Within r2SCAN, Zn/W co-substituted wurtzite AlN with cation-site fractions of 25% Zn and 8.33% W (stress-free, one quasi-random Al32Zn12W4N48 cell, single domain) (remark: not checked against measurements; the gap is narrow, which makes responses unsure) is found to have a piezoelectric constant e33 of 1.26 C/m², a piezoelectric constant e31 of -0.36 C/m², a piezoelectric constant e15 of -0.23 C/m² and a piezoelectric constant e31,f of a clamped film of -0.78 C/m².
Within HSE06, scandium-doped wurtzite GaN (41.7% of cation sites) with dopants only in alternate basal planes (stress-free, Ga28Sc20N48 cell, single domain) (remark: not checked against measurements) is found to have a piezoelectric constant e33 of 1.40 C/m², a piezoelectric constant e31 of -0.39 C/m², a piezoelectric constant e15 of -0.29 C/m² and a piezoelectric constant e31,f of a clamped film of -1.09 C/m².
Na/In co-substituted wurtzite ZnO with cation-site fractions of 4.17% Na and 4.17% In (stress-free, one quasi-random Zn44Na2In2O48 cell, single domain) was studied in PBEsol (remark: not checked against measurements), where its piezoelectric constant e33 equals 1.32 C/m², its piezoelectric constant e31 equals -0.64 C/m², its piezoelectric constant e15 equals -0.49 C/m² and its piezoelectric constant e31,f of a clamped film equals -1.34 C/m².
Within r²SCAN+rVV10, Gd,Nb-codoped polar orthorhombic HfO2 (Pca2₁) with 12.5% Gd and 12.5% Nb on the cation sites (stress-free, one quasi-random Hf24Gd4Nb4O64 cell, single domain, axis 1 the long one and 3 along the polarization as counted from fluorite) (remark: not checked against measurements) is found to have a piezoelectric constant e33 of -1.84 C/m², a piezoelectric constant e31 of -2.16 C/m², a piezoelectric constant e32 of -1.78 C/m², a piezoelectric constant e15 of -0.32 C/m² and a piezoelectric constant e24 of 0.80 C/m².
wurtzite AlN with Sc on 16.7% of the cation sites, with the dopants filling whole columns along c (stress-free, Al40Sc8N48 cell, single domain) was studied in HSE06, where its piezoelectric constant e33 equals 2.03 C/m², its piezoelectric constant e31 equals -0.69 C/m², its piezoelectric constant e15 equals -0.29 C/m² and its piezoelectric constant e31,f of a clamped film equals -1.53 C/m².
Zn/Mo co-substituted wurtzite AlN with cation-site fractions of 12.5% Zn and 4.17% Mo (stress-free, one quasi-random Al40Zn6Mo2N48 cell, single domain) was studied in r²SCAN+rVV10 (remark: not checked against measurements; the gap is narrow, which makes responses unsure), where its piezoelectric constant e33 equals 1.58 C/m², its piezoelectric constant e31 equals -0.57 C/m², its piezoelectric constant e15 equals -0.28 C/m² and its piezoelectric constant e31,f of a clamped film equals -1.10 C/m².
Within r²SCAN+rVV10, polar orthorhombic HfO2 (space group 29) with cation-site Yb at 6.25% and compensating O vacancies on 1.56% of the O sublattice (stress-free, one quasi-random Hf30Yb2O63 cell, single domain, axis 1 the long one and 3 along the polarization as counted from fluorite) (remark: not checked against measurements) is found to have a piezoelectric constant e33 of -1.30 C/m², a piezoelectric constant e31 of -1.32 C/m², a piezoelectric constant e32 of -1.36 C/m², a piezoelectric constant e15 of -0.18 C/m² and a piezoelectric constant e24 of 0.61 C/m².
Within r²SCAN+rVV10, polar orthorhombic ZrO2 (space group 29) with cation-site Y at 6.25% and compensating O vacancies on 1.56% of the O sublattice ((001) film at +1% biaxial strain, one quasi-random Zr30Y2O63 cell, single domain, axis 1 the long one and 3 along the polarization as counted from fluorite) (remark: not checked against measurements) is found to have a piezoelectric constant e33 of -1.79 C/m², a piezoelectric constant e31 of -1.86 C/m², a piezoelectric constant e32 of -1.85 C/m², a piezoelectric constant e15 of -0.31 C/m² and a piezoelectric constant e24 of 0.63 C/m².
Within r²SCAN+rVV10, Li/Hf co-substituted wurtzite GaN with cation-site fractions of 2.08% Li and 4.17% Hf (stress-free, one quasi-random Ga45Hf2LiN48 cell, single domain) (remark: not checked against measurements) is found to have a piezoelectric constant e33 of 0.93 C/m², a piezoelectric constant e31 of -0.45 C/m², a piezoelectric constant e15 of -0.30 C/m² and a piezoelectric constant e31,f of a clamped film of -0.72 C/m².
Within HSE06, wurtzite AlN with Be on 12.5% of the cation sites and Si on 12.5% of the cation sites (stress-free, one quasi-random Al36Be6Si6N48 cell, single domain) (remark: not checked against measurements) is found to have a piezoelectric constant e33 of 1.28 C/m², a piezoelectric constant e31 of -0.51 C/m², a piezoelectric constant e15 of -0.26 C/m² and a piezoelectric constant e31,f of a clamped film of -0.88 C/m².
wurtzite GaN with Ca on 8.33% of the cation sites and Ti on 8.33% of the cation sites ((0001) film at +2% biaxial strain, one quasi-random Ga40Ca4Ti4N48 cell, single domain) was studied in PBEsol (remark: not checked against measurements), where its piezoelectric constant e33 equals 1.47 C/m², its piezoelectric constant e31 equals -0.17 C/m², its piezoelectric constant e15 equals -0.17 C/m² and its piezoelectric constant e31,f of a clamped film equals -0.70 C/m².
polar orthorhombic (Pca21) Hf0.5Zr0.5O2 with S on 6.25% of the anion sites (stress-free, one quasi-random Hf16Zr16O60S4 cell, single domain, axis 1 the long one and 3 along the polarization as counted from fluorite) was studied in r²SCAN+rVV10 (remark: not checked against measurements), where its piezoelectric constant e33 equals -1.83 C/m², its piezoelectric constant e31 equals -1.09 C/m², its piezoelectric constant e32 equals -1.54 C/m², its piezoelectric constant e15 equals -0.09 C/m² and its piezoelectric constant e24 equals 0.68 C/m².
Within HSE06, wurtzite-structure AlN with an overall cation-site In fraction of 16.7% and the dopants filling adjacent cation layers along c in turn (stress-free, Al40In8N48 cell, single domain) (remark: not checked against measurements) is found to have a piezoelectric constant e33 of 1.31 C/m², a piezoelectric constant e31 of -0.56 C/m², a piezoelectric constant e15 of -0.38 C/m² and a piezoelectric constant e31,f of a clamped film of -0.94 C/m².
Within PBEsol, polar orthorhombic Hf0.5Zr0.5O2 (space group 29) with cation-site Sr at 3.12% and compensating O vacancies on 1.56% of the O sublattice ((111) film at -1% biaxial strain, one quasi-random Zr16Hf15SrO63 cell, single domain, axis 1 the long one and 3 along the polarization as counted from fluorite) (remark: not checked against measurements) is found to have a piezoelectric constant e33 of -1.60 C/m², a piezoelectric constant e31 of -1.21 C/m², a piezoelectric constant e32 of -1.69 C/m², a piezoelectric constant e15 of -0.18 C/m² and a piezoelectric constant e24 of 0.67 C/m².
Within HSE06, cerium-doped Hf0.5Zr0.5O2 in the polar Pca2_1 phase, Ce on 25% of cation sites (stress-free, one quasi-random Hf12Zr12Ce8O64 cell, single domain, axis 1 the long one and 3 along the polarization as counted from fluorite) (remark: not checked against measurements; the polar phase is strongly distorted; functionals disagree widely) is found to have a piezoelectric constant e33 of -0.96 C/m².
wurtzite AlN with Li on 8.33% of the cation sites and Si on 16.7% of the cation sites (stress-free, one quasi-random Al36Si8Li4N48 cell, single domain) was studied in r²SCAN+rVV10 (remark: not checked against measurements), where its piezoelectric constant e33 equals 1.39 C/m², its piezoelectric constant e31 equals -0.51 C/m², its piezoelectric constant e15 equals -0.29 C/m² and its piezoelectric constant e31,f of a clamped film equals -0.88 C/m².